DFT results

Compound & Symmetry & Method & Formation enthalpy [eV/atom] \\
\hline
CsAlSe2 & Fd-3m & GGA-PBEsol & -0.82 \\